Simulation summary

| Compound | Space group | Case | measured | Theory | Result |
|---|---|---|---|---|---|
| half-Heusler AlLiSi | - | - | - | a calculation of effective masses (r2SCAN on HSE06's structure, without spin-orbit coupling) | direction-averaged hole mass 0.25 m_0; electron density-of-states effective mass 0.65 m_0; lightest principal electron mass 0.27 m_0; effective electron mass m<sub>n</sub>* in the direction of largest mass 0.27 m_0; CB to CB+1 separation ΔE at the CBM k-point 0.87 eV; valence-band DOS effective mass 1.11 m_0 |
| Ba2SrCd2As4 | C2/m | - | - | r2SCAN+rVV10 | net magnetic moment μ 0.00 μ_B/atom |
| trigonal copper hydride Cu<sub>2</sub>H | No. 164 | - | - | r2SCAN, from the optical spectrum | Drude plasma energy ħω_p 6.77 eV |
| orthorhombic strontium indium arsenide Sr<sub>3</sub>InAs<sub>3</sub> | No. 62 | - | - | r²SCAN | net magnetic moment μ 0.00 μ_B/atom |
| Na2CsBP2 | No. 139 | - | - | r2SCAN+rVV10 | D<sub>calc</sub> 2.59 g/cm3; E<sub>coh</sub> per atom 3.27 eV per atom |
| orthorhombic scandium nickel boride ScNi<sub>3</sub>B<sub>2</sub> | No. 74 | - | - | r2SCAN, from the Fermi surface | direction-averaged plasma frequency 3.54 eV |
| cubic silver selenide AgSe<sub>2</sub> | No. 205 | - | - | isotropic Eliashberg theory in PBEsol | superconducting critical temperature T<sub>c</sub> from the isotropic Eliashberg equations 2.5 K |
| Li3Cu4CoO8 | C2/m | - | - | r²SCAN | solar absorptance α<sub>s</sub> (flat surface) 68 %; plasmonic FOM (−Re ε/Im ε) at 633 nm 0.00; optical reflectance for 633 nm light 33 %; T<sub>vis</sub> (daylight, 10 nm thick film) 50 %; reflectivity difference ΔR between polarisations at λ = 633 nm 18 points; ω<sub>p</sub>,mid/ω<sub>p</sub>,max (principal values) 0.79 |
| trigonal Ba<sub>2</sub>PI | No. 164 | - | - | r2SCAN+rVV10 | ΔH<sub>f</sub> -1.67 eV per atom |
| monoclinic niobium(V) oxide | No. 5 | - | Nb2O5 (amorphous): static permittivity = 40 | r²SCAN | static k value 35.7 |
| KLiBe2F6 | C2/c | - | - | r2SCAN+rVV10 | net magnetic moment μ 0.00 μ_B/atom |
| RhGaAl2 | P42/mnm | - | - | r²SCAN | average volume per atom 17.0 Å³ per atom |
| hexagonal ytterbium diboride | No. 191 | - | - | the free ion's multiplets | effective magnetic moment of the free f ion at room temperature 4.5 μ_B |
| tetragonal lead carbide Pb<sub>2</sub>C | No. 136 | - | - | rev-vdW-DF2 | ΔH<sub>f</sub> 1.28 eV per atom |
| monoclinic Ga<sub>2</sub>TeSe<sub>2</sub> | No. 9 | - | - | r²SCAN | D<sub>calc</sub> 5.09 g/cm3; formation energy ΔE<sub>cp</sub> relative to the most competing phases 31 meV atom⁻¹; E<sub>coh</sub> per atom 3.19 eV per atom |
| orthorhombic hafnium niobium bismuth hydride HfNb<sub>2</sub>BiH | No. 40 | - | - | r²SCAN | D<sub>calc</sub> 11.47 g/cm3; formation energy ΔE<sub>cp</sub> relative to the most competing phases 90 meV atom⁻¹; E<sub>coh</sub> per atom 4.91 eV per atom; Fermi-level density of states 0.29 per eV per atom |
| cubic potassium lithium cobalt fluoride K<sub>2</sub>LiCoF<sub>6</sub> | No. 225 | - | - | r2SCAN+rVV10 | average volume per atom 11.8 Å³ per atom |
| rhombohedral La<sub>2</sub>GeI<sub>2</sub> | No. 166 | - | - | r2SCAN+D4 | computed E<sub>g</sub>^dir 0.64 eV |
| tetragonal Cu<sub>4</sub>PS | No. 123 | - | - | PBEsol, Reuss's bound at 300 K | B<sub>R</sub> (300 K, PBEsol) 110.6 GPa |
| tetragonal Ca-Ga compound CaGa<sub>4</sub> | No. 139 | - | - | r2SCAN, from the optical spectrum | Drude plasma energy ħω_p 5.07 eV |
| tetragonal lanthanum gold silicide LaAu<sub>2</sub>Si<sub>2</sub> | No. 139 | element: Au | - | PBEsol, harmonic | Au RMS thermal displacement per Cartesian direction at 298 K from PBEsol 0.097 angstrom |
| perovskite strontium stannate | No. 62 | - | density = 6.434 g/cm³ (perovskite, from unit-cell volume) | r²SCAN | D<sub>calc</sub> 6.37 g/cm3; formation energy ΔE<sub>cp</sub> relative to the most competing phases -39 meV atom⁻¹; E<sub>coh</sub> per atom 5.20 eV per atom |
| monoclinic YIO<sub>4</sub> | No. 13 | - | - | HSE | computed bandgap energy 3.37 eV |
| cubic calcium lanthanum antimonide Ca<sub>2</sub>La<sub>2</sub>Sb<sub>3</sub> | No. 199 | - | - | a learned potential, at 300 K with vibrations, on a structure that the potential relaxed and DFT didn't | MLIP atomic volume at room temperature with phonon contributions 31.63 Å³ per atom |